Simulation summary

According to r2SCAN, the 105 O atoms in amorphous In-Ga-Zn oxide (In:Ga:Zn = 10:1:1) (defect-free, quenched sample 5) (remark: not checked against measurements; a learned potential made the glass) has a standard deviation of the initial-state O 1s core-level shift across atoms of 0.34 eV, a most negative deviation of the initial-state oxygen 1s binding energy from its mean of -0.98 eV and a most positive initial-state O 1s chemical shift from the average binding energy of these oxygen atoms of 0.67 eV.